Computed values

formula  space group  case  theory  remark  result
A15 V$_{3}$Pd  -  -  GGA-PBEsol  -  density of states within about 0.4 eV of the Fermi energy 1.335 states/eV per atom; arithmetic mean of the Voigt and Reuss shear moduli 84.62 GPa; isotropic Young's modulus in the Voigt–Reuss–Hill (VRH) scheme 224.5 GPa; elastic constant C$_{11}$ 379.4 GPa; elastic constant C$_{12}$ 134.1 GPa; elastic constant C$_{44}$ 65.74 GPa
In5GaP4Bi2  P3m1  -  GGA-PBEsol  -  density of states within about 0.4 eV of the Fermi energy 0.181 states/eV per atom; arithmetic mean of the Voigt and Reuss shear moduli 18.93 GPa; isotropic Young's modulus in the Voigt–Reuss–Hill (VRH) scheme 50.70 GPa; elastic constant C$_{11}$ 81.06 GPa; elastic constant C$_{12}$ 38.82 GPa; elastic constant C$_{13}$ 34.45 GPa
Ni3Sn  P63/mmc  -0.8% biaxial strain in the (0001) plane  r²SCAN  without LO-TO splitting  highest optical phonon frequency at Γ 273 cm⁻¹
TaRh$_{7}$  #225  -  HSE06  -  compression modulus 291 GPa
YRh$_{2}$GeAs  #107  -  GGA-PBEsol  without LO-TO splitting  highest optical phonon frequency at Γ 287 cm⁻¹
Na$_{2}$InNbO$_{4}$  #121  -  r²SCAN  -  CBM effective mass 0.61 m₀
In2PdNi  P4/mmm  -  r²SCAN  -  E$_{f}$ -0.31 eV atom⁻¹
Li$_{5}$Cu  #123  at the lattice parameters of Ag$_{5}$Cu  r²SCAN  -  density of states within about 0.2 eV of the Fermi energy 0.386 states/eV per atom
BaBO3  P1  -  SevenNet-0 (machine-learned potential)  -  E$_{f}$ -2.43 eV atom⁻¹
NaCaLaBr$_{6}$  #143  ε$_{biax}$ = -1.5% in the (11-20) plane  GGA-PBEsol  -  volume 26.8 Å^3/atom
GeSi$_{7}$  #25  -  rSCAN  -  volume 20.4 Å^3/atom
Pb$_{4}$CdS$_{3}$Se$_{2}$  #107  -  PET-MAD-S 1.6 (machine-learned potential)  -  volume 26.7 Å^3/atom